Q: What does optB88-vdW give for CoPd$_{3}$ (space group P-6m2) (at 2 GPa)?
A: The magnetic moment is 0.65 μ_B/atom.
Experimentally, CoPd3 (phase not stated) at ambient pressure has a saturation moment per atom of 0.84 μB.

Q: What does PBE give for Pb2NbTiO6 (space group P4/mmm) (+3% uniaxial strain along [110])?
A: The atomic volume is 13.2 A^3/atom.

Q: What does PBEsol give for Mg3ZnSe4 (space group C2/m)?
A: The atomic volume is 19.8 A^3/atom.

Task: estimate the PBEsol result for PdSi (space group P2$_{1}$3).
Answer: crystallographic density D$_{x}$ 7.928 g/cm^3, mean nearest-neighbour distance 2.561 angstrom, cell length a 4.830 angstrom and average distance from the Pd site to its 13 nearest neighbors 2.773 angstrom
Experiment gives PdSi (MnP type, Pnma) a density of 7.62 g/cm³ (X-ray density).

Q: What does HSE06 give for PtSnNb2Se8 (space group P3m1)?
A: The calculated band gap is 0.00 eV.

Task: estimate the LDA result for MgAg$_{2}$Al (space group Fm-3m).
Answer: atomic volume 16.0 A^3/atom

Task: estimate the PBEsol result for HfMo2N3 (space group C2/m) (+0.8% biaxial strain in the (010) plane).
Answer: D(E) averaged from about 0.4 eV below to about 0.4 eV above E$_{F}$ 0.352 states/eV per atom, strain energy 2.910 meV/atom and average in-plane stress (tensile positive) 5.363 GPa

Q: What does PET-OMat-S (machine-learned potential) give for Mg$_{2}$GeSiN$_{4}$ (space group Pc) (+0.75% uniaxial strain parallel to [010])?
A: The strain energy is 0.416 meV/atom and the uniaxial stress σ (positive in tension) is 1.619 GPa.